First-principles data

compound, system, functional, result
4H-SiC, "Pd at the Si position (Pd_Si), 4H polytype, charge +1, spin 1/2, on the hexagonal site of Si, about C3v symmetry", r²SCAN on HSE06 geometries, net spin on all the C atoms 0.64 electrons; net spin on all the Pd atoms 0.26 electrons; net spin on all the Si atoms 0.10 electrons
cubic diamond (C), "substitutional Cr atom (Cr_C), charge 0, spin 1, about Td symmetry", r²SCAN on HSE06 geometries, net spin on all the C atoms 0.13 electrons; net spin on all the Cr atoms 1.87 electrons